Simulation summary

compound; system; method; mean length of its O-Al bonds to the surface (before the kick) [Å]; Bader charge of the kicked O (before the kick) [e]; mean Bader charge of the Al bonded to it (before the kick) [e]
fluorinated α-Al2O3(0001) with 15.3 bridging F per nm²; recoil ejection of O from the surface, PKA: O, 4 O-Al bonds to the surface, depth 2.07 Å below the highest atom, polar angle 50° from the outward normal, random unblocked azimuth, 1.37 nm² cell, 0 K; r²SCAN; 1.91; -1.66; 2.52